{"formula": "Sr₂ZnPBi", "sg": "P2₁/m", "xc": "HISS", "remark": "doubtful", "effective mass of electrons [m_e]": 0.12}
{"formula": "Be3Zn3SeTe5", "sg": "P3m1", "xc": "HSE06 hybrid DFT", "effective mass of electrons [m_e]": 0.22}